Compound  Symmetry  System  Method  Remark  CQ(⁶⁹Ga) [MHz]  N↑ − N↓ in the atom's Voronoi cell [electrons]
alpha-GaN  -  antisite nitrogen on the gallium sublattice (N_Ga), charge +3, spin 1/2, about Cs symmetry, nucleus: Ga with 4 N at 1.93 to 1.97 Å, 4.96 Å from the atom with the most spin  r2SCAN on HSE06 geometries  -  11.9  0.000
ZnGaInO4  P2/m, monoclinic  hafnium–oxygen defect pair (Hf_In–O_i), Ga and Zn ordered in rows, charge 0, spin 1/2, on the In site with 6 O at a mean 2.19 Å, about Cs symmetry, nucleus: Ga with 5 O at 1.87 to 2.16 Å, 4.45 Å from the atom with the most spin, mean of 2 alike  DD-PBE0 on HSE06 geometries  this charge is never the stable one  10.9  0.000
β-Ga2O3  C2/m  Na on Ga's site, charge -1, spin 1/2, on the Ga site with 6 O at a mean 2.00 Å, about C1 symmetry, nucleus: Ga with 6 O at 1.94 to 2.05 Å, 2.05 Å from the atom with the most spin  r2SCAN on HSE06 geometries  -  15.5  -0.006